First-principles data

formula & symmetry & case & method & remark & result \\
\hline
Ag2CuSiSe4 & I-42m & - & optPBE-vdW & - & D(E) averaged from about 0.2 eV below to about 0.2 eV above E$_F$ 0.687 states/eV per atom \\
CaCo$_2$AsP & I4mm, No. 107 & - & PBEsol+DMFT & - & maximum long-time d-shell magnetic moment in the paramagnetic phase 0.345 Bohr magnetons; maximum equal-time d-shell moment 1.390 Bohr magnetons; quasiparticle mass enhancement factor m*/m$_b$ 1.606 \\
2H-BaNiO3 & P63/mmc & -2% biaxial strain in the (11-20) plane & r2SCAN & - & m$_e$* 1.67 mₑ \\
W$_3$S$_4$Se$_2$ & P3m1, No. 156 & - & GFN1-xTB (tight binding) & doubtful: it relaxed to a cell whose proportions differ from the given one's by over 8% & volume per atom 18.1 Å3/atom \\